Compound & Symmetry & Case & Method & Remark & Result & measured \\
\hline
A7 P & R-3m & at 300 K & r²SCAN+rVV10 & metallic, and in good metals electrons carry most of the heat; the lattice part leaves out scattering by electrons, so may be too high & electronic thermal conductivity at 300 K from the Wiedemann–Franz law (r2SCAN) 19 W/(m K); κ$_{ph}$ 25 W/(m K); monoisotopic lattice thermal conductivity 25 W/(m K); phonon thermal conductivity κ$_{ph}$ in grains of size 100 nm 19 W/(m K); lattice thermal diffusivity α$_{L}$ 11 mm²/s; constant-volume volumetric heat capacity ρc_v 2.28 MJ/(m³ K); heat-capacity-weighted relative anharmonic linewidth (% of phonon frequency) 0.77 & P (white phosphorus, I-43m): thermal conductivity 0.235 W/(m K) (300 K) \\
O6 Sc2 Te1 & P321 & - & r2SCAN & - & refractive index for light polarized perpendicular to the c axis 2.034; refractive index for polarisation parallel to the c-axis 1.977 & - \\